DFT results

aluminum nitride, pair made of an aluminum vacancy and yttrium incorporated on the aluminum sublattice, charge 0, spin 3/2, about Cs symmetry, nucleus: Al with 4 N at 1.87 to 1.89 Å, 1.87 Å from the atom with the most spin, mean of 2 alike | PBEsol on HSE06 geometries (remark: the isotropic part lacks core polarization) | ²⁷Al Fermi contact coupling A_iso: -7.89 MHz | axial part b of the aluminum-27 hyperfine interaction (A∥ = A_iso + 2b): 0.34 MHz